Computed values

vanadium aluminium carbide (space group P6₃/mmc), Mn atom occupying a vanadium lattice site (Mn_{V}) / PBEsol on r²SCAN geometries / μ(Mn): 1.12 Bohr magnetons
elemental ruthenium (space group P6₃/mmc), manganese impurity atom on the (0001) facet, unreconstructed, with the A step (close-packed, with a square microfacet), on the vicinal (01-19) surface with terraces 10.5 Å wide on average, between A and B steps in turn, one Mn per 8.1 Å of step, with Mn in place of a step-edge Ru atom / PBEsol / μ(Mn): 3.3 Bohr magnetons
ruthenium monoaluminide (space group Pm3̄m), substitutional Mn-Mn pair on Al sites, CsCl type structure, 108-site supercell, 3.02 Å apart, on lattice sites 2.98 Å apart, sharing 4 host neighbours, parallel moments / r²SCAN / μ(Mn): 3.12 Bohr magnetons
V2N (space group P-31m), Mn on V's site / PBEsol on r²SCAN geometries / μ(Mn): 1.43 Bohr magnetons
zirconium boride (space group P6/mmm), interstitial Mn (Mnᵢ) diffusion / r²SCAN / magnetic moment of Mn in the lowest-energy state: 2.01 Bohr magnetons / ΔV_rel (ground state): 23.7 Å^3 / minimum Mn-B distance in the ground state: 1.93 angstrom